PBE+D3(BJ) run on Si2CGe (Cm), +1.2% strain applied along the [100] axis finished: electronic density of states near the Fermi level (within about 0.4 eV) = 0.169 states/eV per atom
r2SCAN run on HfWSe4 (Pc) finished: electronic density of states near the Fermi level (within about 0.4 eV) = 0.445 states/eV per atom
rev-vdW-DF2 run on NbW3S2Se6 (Pm) finished: electronic density of states near the Fermi level (within about 0.4 eV) = 0.263 states/eV per atom
PBEsol run on Mn3NiN (P-4m2), (001)-plane biaxial strain: +1.2% finished: electronic density of states near the Fermi level (within about 0.4 eV) = 0.896 states/eV per atom, maximum atom-resolved spin moment = 2.609 μB, energy relative to the unstrained structure = 3.191 meV per atom, direction-averaged in-plane stress σ_ip (positive for tension) = 4.253 GPa
PBEsol run on γ-PtBi2 finished: electronic density of states near the Fermi level (within about 0.4 eV) = 0.412 states/eV per atom
r2SCAN run on ordered Ta0.5Nb0.5WSe4 (Pm) finished: electronic density of states near the Fermi level (within about 0.4 eV) = 0.552 states/eV per atom
r2SCAN run on PdAu (Fd-3m) finished: electronic density of states near the Fermi level (within about 0.4 eV) = 0.596 states/eV per atom, relative energy vs. R-3m ordering = -1.570 meV per atom
PBE run on Ti2NbCo4Al5 (Pm), (100)-plane biaxial strain: -1.5% finished: electronic density of states near the Fermi level (within about 0.4 eV) = 0.773 states/eV per atom